{"formula": "amorphous Al2O3 with 7.2×10¹⁴ OH/cm²", "case": "reaction C5HF6O2* + H* → Hhfac at a full inhibitor layer of hexafluoroacetylacetone (enol) (bound by Hhfac + OH* → C5HO2F6* + H2O; 2.7 per nm²), simulation cell cross-section 1.11 nm²", "xc": "transition-state theory on ωB97M-V//r²SCAN+rVV10", "remark": "r2SCAN+rVV10 missed its lab check on layers' densities and losses; one patch of a glass that a learned potential made; the slab has a lower form", "Arrhenius E_a of the forward reaction at 250 °C [eV]": 1.11, "log10 of the first-order rate constant of the forward reaction in s⁻¹ at 250 °C": 2.7, "log10 of the rate constant of the reverse reaction in s⁻¹ at 250 °C": 12.2, "E_a for desorption of the gaseous product (Arrhenius, 250 °C) [eV]": 0.87, "log10 of the rate coefficient for desorption of the gaseous product in s⁻¹ at 250 °C": 9.7}
{"formula": "amorphous SiO2 with 4.1 OH per nm²", "case": "reaction C6H15OSi* + H* → C6H16OSi at a full inhibitor layer of butyl(dimethylamino)dimethylsilane (bound by SiMe2(nBu)(NMe2) + H* → SiC6H15* + C2H7N; 2.1 per nm²), 1.45 nm² cell", "xc": "transition-state theory on rev-vdW-DF2//r²SCAN+rVV10", "remark": "r2SCAN+rVV10 missed its lab check on layers' densities and losses; a higher saddle may lie on the way; an unconfirmed saddle; one patch of a glass that a learned potential made; the saddle covers only part of the step; the slab has a lower form; with estimated vibrations", "Arrhenius E_a of the forward reaction at 250 °C [eV]": 1.88, "log10 of the first-order rate constant of the forward reaction in s⁻¹ at 250 °C": -4.7, "log10 of the rate constant of the reverse reaction in s⁻¹ at 250 °C": 11.0}
{"formula": "amorphous HfO2 with 6.7×10¹⁴ OH/cm²", "case": "reaction C6H6N* + H* → aniline at a full inhibitor layer of aniline (bound by aniline + OH* → C6H6N* + H2O; 4.2 per nm²), simulation cell cross-section 1.19 nm²", "xc": "transition-state theory on HSE06-D3(BJ)//r²SCAN+rVV10", "remark": "r2SCAN+rVV10 missed its lab check on layers' densities and losses; a higher saddle may lie on the way; an unconfirmed saddle; one patch of a glass that a learned potential made; with estimated vibrations", "Arrhenius E_a of the forward reaction at 250 °C [eV]": 0.71, "log10 of the first-order rate constant of the forward reaction in s⁻¹ at 250 °C": 6.6, "log10 of the rate constant of the reverse reaction in s⁻¹ at 250 °C": 3.1}